With r2SCAN+rVV10, we obtain for the TiWNi$_{2}$(110) surface (P4/mmm, #123) (5.6 Å film) (remark: doubtful: it includes the strain energy of another functional's geometry) a surface energy per unit area of 2.9 J/m2. With PBEsol, we obtain for a neutral As vacancy in BAlAsSb (Pmm2) (32-atom cell, from the pure elements) an E$_{f}$ of 0.6 eV.